compound; symmetry; system; method; result
cubic double perovskite Sr2AlNbO6; -; -; r²SCAN0; net spin moment 0.00 Bohr magnetons per atom
La3PbC; Pm-3m; -; r2SCAN meta-GGA; cell volume per atom 28.7 A^3/atom
HgZn2S3; Fdd2; gap: own, wavelength: 589, thickness: 500; r²SCAN with independent particles and r²SCANh's gap, where absorption reaches 1 per μm; photon energy at which the absorption coefficient reaches 1 μm⁻¹ 2.11 eV
Cu2ScTe3; C2/m; -; r2SCAN meta-GGA; r²SCAN minimum phonon wavenumber (q = 0 optical modes and cell-doubling modes) 21 cm^-1
AcAlO3; Pm-3m; carriers: holes; HSE06 with spin-orbit coupling where it matters, averaged at 300 K, over all directions; average hole effective mass (HSE06) 1.45 m₀
Ca2PrRh; Pnma; -; r2SCAN meta-GGA; "principal plasma energy ratio ħω_p,mid/ħω_p,max 0.98; total solar absorptance of a smooth, flat surface 44 %; visible light transmittance of a film 10 nm thick 30 %; −ε′/ε″ (633 nm) 0.19; 633 nm reflectivity 55 %; polarization-dependent reflectance difference (633 nm) 8 points"
La2Zn5Ga3; Ibam; -; r2SCAN meta-GGA; "G 52 GPa; tensile modulus 128 GPa"
Y2ZnN; Cmcm; element: Zn; r²SCAN, harmonic; "softest optical mode frequency at the Γ point (r2SCAN, negative for an unstable mode) 69 cm^-1; highest optical phonon frequency at the Gamma point calculated with r2SCAN without LO/TO splitting 415 cm^-1; min. cell-doubling phonon freq. (r2SCAN, imaginary as negative) -6 cm^-1; highest frequency in the r²SCAN phonon dispersion 475 cm^-1"
Cu3NbTe2S2; Cmm2; -; HSE06 hybrid DFT; calculated band gap E_g 1.65 eV
Y4NiS3; P2/c; -; linear response in r²SCAN; EPC constant λ 0.28
Cs2I3O8(IO3); P63; -; HSE06 hybrid DFT; net spin moment 0.00 Bohr magnetons per atom
ScHf4N5; I4/m; -; r2SCAN meta-GGA; "calculated density 11.95 g/cm³; ΔE vs. competing phases 10 meV/atom; cohesive energy per atom 7.33 eV per atom; total density of states (TDOS) at E_F 0.27 per eV per atom"